Computed values

Q: What does PBE0 give for a sheet of GeBiInTe4 (-1% biaxial strain in its plane)?
A: The theoretical smallest direct gap is 1.679 eV.

Q: What does HSE06@PBE give for monoclinic sodium azide (at 1.5 GPa)?
A: The theoretical smallest direct gap is 5.854 eV.

Q: What does HSE06@PBE give for SrC2N2Se2 in C2/c?
A: The theoretical smallest direct gap is 4.510 eV.

Task: estimate the GW (G0W0@PBE) result for wurtzite aluminium antimonide (+2.25% biaxial strain in the (0001) plane).
Answer: theoretical smallest direct gap 1.250 eV
Measurements on unstrained AlSb (F-43m) find a smallest direct gap of 2.15 eV.

Task: estimate the vdW-DF2 result for monoclinic HfZrPb2O6 in Cm (on the lattice of Pb2ZrTiO6) (remark: doubtful).
Answer: theoretical smallest direct gap 2.813 eV

Task: estimate the HSE06@PBE result for rhombohedral B2CS in R3m (at 4.5 GPa).
Answer: theoretical smallest direct gap 4.077 eV

Task: estimate the HSE06@PBE result for kieserite-type MgH2SeO5 (-1.5% uniaxial strain along [010]).
Answer: theoretical smallest direct gap 5.444 eV

Q: What does HSE give for rhombohedral In4Se3S in R3m?
A: The theoretical smallest direct gap is 0.742 eV.

Q: What does GW (G0W0@PBE) give for tetragonal Al2Ga3InP6 in P-4m2?
A: The theoretical smallest direct gap is 2.018 eV.

Q: What does vdW-DF-C09 give for tetragonal strontium zirconium trioxide in P4/mbm?
A: The theoretical smallest direct gap is 3.342 eV.

Q: What does PBEsol0 give for rhombohedral ZnCdO2 in R3m (+2% biaxial strain in the (0001) plane)?
A: The theoretical smallest direct gap is 1.939 eV.

Task: estimate the GFN1-xTB (tight binding) result for SnSi5C6 in C2 (+0.8% biaxial strain in the (100) plane).
Answer: theoretical smallest direct gap 1.964 eV